Calculated properties

We ran r2SCAN on Cu₄O(SeO₃)₃ in P1̄ and found that its theoretical minimum direct energy gap is 1.08 eV.